Simulation summary

With r2SCAN meta-GGA, we obtain for the point defect Sb_Fe in iron monoboride in Cmcm, No. 63 (on 1 of 12 sublattice sites) a density of states within about 0.4 eV of the Fermi level of 0.515 states/eV per atom, a spin polarisation near the Fermi level of -39.05 %, a net spin moment of the cell of 19.45 μB and a largest spin moment on one atom of 2.208 μB.
Calculations on a neutral In-on-Pd antisite (site 4 of 5) in MgPd14In in P4/mmm (32-atom cell) with LDA (VWN) yield a density of states within about 0.4 eV of the Fermi level of 1.117 states/eV per atom.